With r2SCAN+rVV10, we obtain for two-layer AgGaP₂Se₆ (remark: this method failed a lab check: work of separation) an energy per unit area required to separate the layers of 0.262 J/m^2.

With r2SCAN+rVV10 with HSE06 band edges, we obtain for monolayer Sb₂Te₃ stacked on monolayer SiH a conduction band offset ΔE_c (positive if lower in SiH) of -1.80 eV.

With r2SCAN meta-GGA, we obtain for Er3Si5 on Si(001) an interfacial energy per unit area (γ_int) of 0.942 J/m^2.

With r2SCAN meta-GGA, we obtain for rhombohedral bismuth magnesium indium oxide BiMg₂InO₆ (space group No. 146) a formation energy from the elements of -1.99 eV per atom.

With r2SCAN+rVV10 with HSE06 band edges, we obtain for Ia-3 Gd2O3(110) on P-4m2 Ga2AsP(112) [zincblende (110)] (remark: 4f levels left out) a valence band offset ΔE_v (positive if lower in Ga₂AsP) of -3.15 eV and a conduction band offset ΔE_c (positive if lower in Ga₂AsP) of 0.486 eV.

With derived from HSE06 and from an estimate of the branch point (r2SCAN), we obtain for orthorhombic Mg₂Zn₂InNS₄ (space group No. 29) a shifted branch point energy E_BP above the conduction band edge of -0.38 eV.

With r2SCAN meta-GGA, we obtain for tetragonal BiGaGe₇O₁₈ (space group No. 102) a rigidity modulus of 126 GPa and an E of 319 GPa.

Calculations on SiO₂ (100) [I4̄2d] grown on MgS (100) with r2SCAN+rVV10 yield a work per unit area to separate the interface into two free surfaces of 0.419 J/m^2, a minimum interfacial distance of 1.91 angstrom and an interface dipole of 0.771 eV.